Computed values

| Formula | Case | Method | Remark | Variation in defect formation energy with Fermi level at the top of the valence band, charge state +3, isotropic volume change of -1.5% [meV] | Variation in defect formation energy with Fermi level at the top of the valence band, charge state +3, isotropic volume change of +1.5% [meV] | Formation enthalpy change of the defect in charge state +3 with +2% equibiaxial strain in the (001) plane, Fermi energy at the valence-band edge [meV] | ΔE^f (q = +3, EF = Ev, σ ∥ [100], ε = -1%) [meV] | ΔE^f (q = +3, EF = Ev, σ ∥ [100], ε = +1%) [meV] |
|---|---|---|---|---|---|---|---|---|
| baddeleyite-type hafnia | defect pair of C replacing O and Y replacing Hf, in its lowest form at each charge | HSE06 | not checked against measurements | 129 | -193 | -543 | -4 | -19 |